First-principles data

N₂SiZn in P2₁/c, -1% (001) biaxial strain by LDA -> atomic volume 10.4 Å3/atom
ordered Cs₀.₅Rb₀.₅F in R-3m by RPBE -> atomic volume 28.3 Å3/atom